Simulation summary

In experiments on Si (R-3), the bulk modulus is 108 GPa (Si-XII (r8), pressure derivative fixed at 5, compression). At the EDIP (force field) level, R8 silicon (remark: doubtful: it relaxed to a cell whose proportions differ from the given one's by over 8%) shows a bulk modulus of 101 GPa.